[phonons alone in r²SCAN, at 300 K] tetragonal In4 N1 Sc4 (P4/mmm): mean free path of electrons at 300 K in r2SCAN = 12.8 nm
[linear response in r²SCAN] rhombohedral N4 Sc1 Y1 Zr2 (R-3m), spin-orbit: if heavy: electron-phonon coupling λ = 0.47